reaction NH3* → NH2* + H* on Ru(0001) precovered with 1.3 chd per nm², 1.59 nm² cell, chd: 1,3-cyclohexadiene
functional: RPBE//rev-vdW-DF2
remark: the search may have missed a lower arrangement of the layer; any barrier to entering the layer is left out
E_TS relative to the gas-phase reactant: 0.86 eV

CH3OH(a) → CH2OH(a) + H(a) on the Mo(110) surface with a preadsorbed fluorine density of 10.7 atoms/nm², periodic surface cell of 1.12 square nanometres
functional: r2SCAN+rVV10//rev-vdW-DF2
remark: the same calculation in rev-vdW-DF2 missed its lab check on clean surfaces' barriers; the layer has a lower arrangement that the search missed; the barrier may be too high, as the path starts above the reactants' lowest state; counts from the reactant's rearranged layer; the top may be too high, as its layer is in a higher form than the reactant's; any barrier to entering the layer is left out
E_TS relative to the gas-phase reactant: -0.18 eV

bond scission of adsorbed CHF3 that gives CF3* and H* on rhodium (111)
functional: RPBE//rev-vdW-DF2
E_TS relative to the gas-phase reactant: 1.35 eV